{"formula": "Pb2AlNbO6", "sg": "Pmm2", "case": "+0.75% biaxial strain in the (001) plane", "xc": "HSE06@PBE", "theoretical band gap [eV]": 2.6}
{"formula": "PdNi3Si4", "sg": "#6", "case": "+0.5% [100] uniaxial strain", "xc": "PET-OMat-S (machine-learned potential)", "volume [A^3/atom]": 13}